SnPbSi₂Ge₄ [I4̄], -2% biaxial strain in the (001) plane by r2SCAN meta-GGA -> calculated minimum direct band gap 0.395 eV
ScBi₂FeO₆ [R3], -1.2% uniaxial strain along [0001] by MACE-MPA-0 (machine-learned potential) -> E(ε) − E(0) 0.807 meV/atom, uniaxial normal stress (compression negative) -1.544 GPa
MgCdZnO₃ [P3m1], +1.5% uniaxial strain along [0001] by PET-OMAD-S (machine-learned potential) -> E(ε) − E(0) 1.549 meV/atom, uniaxial normal stress (compression negative) 2.543 GPa
Fe2CoPd [Cmcm] by DFT (PBEsol) -> cell parameter a 5.768 Å, cell parameter along the b axis 8.328 Å, lattice parameter c 4.038 Å, theoretical density 9.488 g/cm3, ⟨d_NN⟩ 2.429 Å